Calculated properties

With HISS, we obtain for NiY5Se4 [I4/m, #87] a DOS near E_F (about ±0.2 eV) of 0.534 states/eV per atom.